When CaPd2Sn2 (P4/nmm) is calculated with DFT (r2SCAN), the field gradient Vzz (Ca) is 0.56 ×10²¹ V/m², the field gradient's asymmetry (Ca) is 0.00, the quadrupole coupling size (Ca) is 0.555 MHz and the highest NQR line (Ca) is 0.119 MHz.
When Ba2SrSb2 (P2_1/c, No. 14) is calculated with r²SCAN+rVV10, the electrons per atom (filled shells, Ba 5p) is 6.0, the band centre from the valence band top (filled shells, Ba 5p) is -13.40 eV, the electrons per atom (filled shells, Sb 5s) is 1.8, the band centre from the valence band top (filled shells, Sb 5s) is -7.59 eV, the electrons per atom (filled shells, Sb 5p) is 5.0 and the band centre from the valence band top (filled shells, Sb 5p) is -0.74 eV.
We ran r²SCAN+U on Li6CoFe(CO3)2(PO4)2 (Pm, No. 6) and found that its electrons per atom (filled shells, Co 3d) is 7.2, its band centre from the valence band top (filled shells, Co 3d) is -3.37 eV, its electrons per atom (filled shells, Fe 3d) is 6.2, its band centre from the valence band top (filled shells, Fe 3d) is -3.20 eV, its electrons per atom (filled shells, C 2p) is 1.4 and its band centre from the valence band top (filled shells, C 2p) is -7.46 eV.
We ran DFT (r2SCAN) on Ho3Rh3Ga8 (Immm, No. 71) and found that its mean Bader charge (Ho) is 1.60 e, its mean Bader charge (Rh) is -0.97 e and its mean Bader charge (Ga) is -0.23 e.
We ran DFT (r2SCAN) on NiRuCuSi (F-43m, No. 216) and found that its absorption of a small sphere in water (400 to 700 nm) is 17 μm²/μm³ and its absorption of a small sphere in water (700 to 1350 nm) is 5.1 μm²/μm³.
When ZnSn2Bi (R3m) is calculated with r²SCAN+rVV10, the absorption of a small sphere in water (400 to 700 nm) is 8.5 μm²/μm³ and the absorption of a small sphere in water (700 to 1350 nm) is 2.2 μm²/μm³.
When NiPd6Zn2 (Fmmm) is calculated with DFT (r2SCAN), the bulk modulus is 169 GPa.
When La2Ag3AuGa4 (P-4m2, No. 115) is calculated with DFT (r2SCAN), the reflectance (450 nm) is 45 %, the reflectance (550 nm) is 57 %, the reflectance (633 nm) is 61 % and the reflectance (650 nm) is 62 %.
We ran DFT (r2SCAN) on ScHfNi4 (F-43m, No. 216) and found that its bulk modulus is 176 GPa.
We ran r²SCAN+rVV10 on Li3CuI4 (I-42m, No. 121) and found that its mean electron effective mass is 0.33 electron masses.
We ran DFT (r2SCAN) on Ti4Ni15Pd (P4/mmm) and found that its site moments (Pd) is 0.19 μB.
When ScCo2Si2 (I4/mmm, No. 139) is calculated with DFT (r2SCAN), the bulk modulus is 172 GPa.
When Sc4AgZnAl2 (R-3m) is calculated with DFT (r2SCAN), the reflectance (450 nm) is 46 %, the reflectance (550 nm) is 52 %, the reflectance (633 nm) is 54 % and the reflectance (650 nm) is 55 %.
When NiRhP (P4/nmm) is calculated with DFT (r2SCAN), the states at the Fermi level is 0.12 per eV per atom.
When Li3PaV2S6 (C2/m, No. 12) is calculated with DFT (r2SCAN), the electron density of states mass is 34 m_e, the effective density of conduction states at 300 K is 5e+21 per cm³, the distance to the next conduction band of its spin is 0.08 eV, the hole mass is 12 m_e, the hole density of states mass is 19 m_e and the effective density of valence states at 300 K is 2e+21 per cm³.
We ran DFT (r2SCAN) on SrCePd2Sn4 (Amm2, No. 38) and found that its electrons per atom (filled shells, Sn 5s) is 1.4, its band centre from the Fermi level (filled shells, Sn 5s) is -7.63 eV, its electrons per atom (filled shells, Sn 5p) is 2.9 and its band centre from the Fermi level (filled shells, Sn 5p) is -2.76 eV.
When RbHB2P2O9 (P21/c) is calculated with DFT (r2SCAN), the electrons per atom (filled shells, P 3p) is 1.1, the band centre from the valence band top (filled shells, P 3p) is -5.80 eV, the electrons per atom (filled shells, O 2p) is 5.0 and the band centre from the valence band top (filled shells, O 2p) is -3.21 eV.
We ran r²SCAN+rVV10 on FrAt2 (C2/m, No. 12) and found that its energy above hull is 52 meV/atom, its density is 5.81 g/cm³ and its formation energy with spin-orbit coupling is -0.928 eV/atom.
We ran DFT (r2SCAN) on WTc2Se4 (P1, No. 1) and found that its computed band gap is 0.9 eV.
We ran DFT (r2SCAN) on Mg4Au3Ga (P4/mmm, No. 123) and found that its states at Fermi level with spin-orbit coupling is 0.29 per eV per atom.
We ran DFT (r2SCAN) on Lu5Os2O12 (C2/m, No. 12) and found that its electron mass (at 2° from a) is 4.4 m_e, its electron mass (along b) is 17 m_e and its electron mass (at 2° from the normal to the ab plane) is 24 m_e.
When BaAg2Zn (R-3m, No. 166) is calculated with DFT (r2SCAN), the absorption of a small sphere in water (400 to 700 nm) is 38 μm²/μm³ and the absorption of a small sphere in water (700 to 1350 nm) is 5.4 μm²/μm³.
We ran r²SCAN+U on SrMn6O11 (Cmc21) and found that its distance to the next valence band of its spin is 0.15 eV.
We ran r²SCAN+U on RaMnOsO6 (C2, No. 5) and found that its net magnetic moment is 0.0 μB per atom.
When TlPb2Cl5 (P2_1/c, No. 14) is calculated with r²SCAN+rVV10, the computed least direct gap with spin-orbit coupling is 3.14 eV.
When ZrAlB4 (P6/mmm, No. 191) is calculated with DFT (r2SCAN), the unscreened plasma energy of free electrons is 5.35 eV, the least unscreened plasma energy over polarisations is 5.29 eV, the lowest plasmon is 21.59 eV, the sunlight absorbed by an opaque piece is 49 %, the daylight through a 10 nm film is 34 % and the width of hyperbolic range is 0.00 eV.
When CuSnF6 (P-1, No. 2) is calculated with DFT (r2SCAN), the mean Bader basin volume (Cu) is 8.8 Å³, the mean Bader basin volume (Sn) is 9.3 Å³ and the mean Bader basin volume (F) is 14.5 Å³.
When Yb3GaC (Pm-3m, No. 221) is calculated with DFT (r2SCAN), the interband ε2 (0.5 eV) is 80, the interband ε2 (0.75 eV) is 32, the interband ε2 (1 eV) is 12, the interband ε2 (1.25 eV) is 7.6, the interband ε2 (1.5 eV) is 8.1 and the interband ε2 (2 eV) is 11.
We ran r²SCAN+rVV10 shifted to the HSE06 gap on ZnGa2Te3S (P1, No. 1) and found that its refractive index at long wavelengths is 2.85, its electronic permittivity is 8.15, its refractive index at 589 nm is 3.29, its birefringence at long wavelengths is 0.105, its birefringence at 589 nm is 0.321 and its onset of direct absorption at 1 per μm is 2.17 eV.
When the 99Ru Mössbauer parameters of TiRu3Ga2 (P4/mmm, No. 123) is calculated with DFT (r2SCAN), the mean isomer shift against Ru metal is -0.39 mm/s.
We ran DFT (r2SCAN) on brannerite-type MgV2O6 (C2/m) and found that its quadrupole coupling size (V) is 7.03 MHz and its highest NQR line (V) is 1.49 MHz.
We ran DFT (r2SCAN) on KTlF4 (P3_1, No. 144) and found that its mean Bader charge (K) is 0.90 e, its mean Bader charge (Tl) is 1.97 e and its mean Bader charge (F) is -0.72 e.